Computed values

With DFT (PBEsol), we obtain for a (110) film of SrTiF$_{6}$ (about 9 Å thick (on the ordered crystal's own axes), with Br for the outermost F) a net moment of 0.03 μB/atom.
With r2SCAN meta-GGA, we obtain for the (110) surface of Ca4FeO5 (space group I4/m) (10.4 Å film) a net moment of 0.41 μB/atom.
With DFT (PBEsol), we obtain for Co$_{2}$AuCuN (space group P4/mmm) a net moment of 0.43 μB/atom.
With HSEsol, we obtain for Sr$_{2}$FeAuO$_{6}$ (space group R$\bar{3}$) (remark: not the ground state) a net moment of 0.50 μB/atom.
With DFT (PBEsol), we obtain for Co3Se4 (space group C2/m) a net moment of 0.05 μB/atom.
With HSE06 hybrid DFT, we obtain for a (110) slab of TaFe (space group Pm$\bar{3}$m) (8.6 Å film) a net moment of 0.51 μB/atom.
Calculations on BaCaIr$_{2}$O$_{8}$ (space group C2) with r2SCAN meta-GGA yield a net moment of 0.17 μB/atom.
Calculations on a (110) film of CoPtCuAl5 (about 8 Å thick) with HSE06 hybrid DFT yield a net moment of 0.15 μB/atom.
Calculations on FeRh$_{2}$Pt (space group I$\bar{4}$m2) with vdW-DF-C09 yield a net moment of 0.88 μB/atom.
Calculations on a (10$\bar{1}$1) slab of D019 Fe$_{3}$Ge (space group P6$_{3}$/mmc) (12.0 Å film) with r2SCAN meta-GGA yield a net moment of 2.00 μB/atom.
Calculations on a (11$\bar{2}$0) slab of VFeSb (space group P6$_{3}$/mmc) (6.5 Å film) with DFT (PBEsol) (remark: doubtful) yield a net moment of 0.27 μB/atom.
Calculations on a (100) slab of Ru$_{3}$Co$_{3}$Ni$_{2}$Al$_{4}$ (space group P2/m) (6.1 Å film) with HSE06 hybrid DFT yield a net moment of 0.51 μB/atom.
With HSEsol, we obtain for Fe$_{3}$Pd$_{5}$ (space group P4/mmm) a net moment of 1.45 μB/atom.
In the lab, Fe3C (Pnma) shows a saturation moment per atom of 1.2 μB (cementite, 291 K, average per Fe atom at 18 C). Calculations on cementite (Fe3C) (space group Pnma) with DFT (PBEsol) yield a net moment of 1.22 μB/atom.
With r2SCAN meta-GGA, we obtain for Rh2AgCu3 (space group P4/mmm) a net moment of 0.30 μB/atom.
Calculations on Ni$_{2}$AuZn (space group P4/mmm) with DFT (PBEsol) yield a net moment of 0.13 μB/atom.